Computed values

Ni3AgN [Pm-3m], -3% biaxial strain in the (001) plane; PET-OMat-S (machine-learned potential); strain energy 20.93 meV/atom; mean in-plane stress σ∥ (positive = tensile) -10.77 GPa
triclinic AlAsS3Se [P1, #1]; DFT (PBEsol); heat of formation -0.38 eV per atom
rhombohedral BeZn3Te4 [R3m, #160]; DFT (r2SCAN); volume 27.1 A^3/atom
monoclinic Tl3OCl [C2/m, #12]; HISS+SOC; calculated energy gap 0.81 eV
MoP [P-6m2]; DFT (r2SCAN); ρ(300 K) 11.1 μΩ·cm
SrAu2O2 [I41/amd]; DFT (r2SCAN); electron effective mass m* 0.15 m0
tetragonal tin diselenide [I-42d, #122]; AM05; lowest Γ-point phonon frequency excluding acoustic modes (imaginary reported as negative) 33.58 cm⁻¹
trigonal CsAgSnCl6 [P312, #149], strained +6.75% in shear between [11-20] and [1-100]; DFT (r2SCAN); lowest Γ-point phonon frequency excluding acoustic modes (imaginary reported as negative) 20.81 cm⁻¹; mean high-frequency relative permittivity 2.612; isotropically averaged refractive index n(λ → ∞) 1.616